We ran DFT (PBEsol) on wurtzite SrO (vanishing stress tensor) (remark: not checked against measurements; the wurtzite cell's phonons weren't tested) and found that its energy relative to the rock-salt phase is 147.6 meV per formula unit. We ran HSE06 on r²SCAN+rVV10 geometries on wurtzite MgO with 8 Be for Mg in 16 formula units (most stable of the configurations tested, unstressed) (remark: not checked against measurements; the rock-salt cell is probably only metastable; the rock-salt cell is far from its ideal form; the wurtzite cell's phonons weren't tested) and found that its energy relative to the rock-salt phase is -247.8 meV per formula unit. When wurtzite CaO (stress-free) is calculated with HSE06 on r²SCAN+rVV10 geometries (remark: not checked against measurements; the wurtzite cell's phonons weren't tested), the energy relative to the rock-salt phase is 160.7 meV per formula unit. We ran HSE06 on r²SCAN+rVV10 geometries on wurtzite MgO with 2 Be for Mg in 16 formula units (most stable of the configurations tested, unstressed) (remark: not checked against measurements; the wurtzite cell's phonons weren't tested) and found that its energy relative to the rock-salt phase is 35.5 meV per formula unit. When wurtzite MgO with 6 Be for Mg in 16 formula units (most stable of the configurations tested, unstressed) is calculated with DFT-LDA (remark: not checked against measurements; the rock-salt cell is probably only metastable; the rock-salt cell is far from its ideal form; the wurtzite cell's phonons weren't tested), the energy relative to the rock-salt phase is -75.8 meV per formula unit. We ran DFT (PBEsol) on wurtzite MgO with 3 Be for Mg in 16 formula units (most stable of the configurations tested, unstressed) (remark: not checked against measurements; the wurtzite cell's phonons weren't tested) and found that its energy relative to the rock-salt phase is 29.4 meV per formula unit.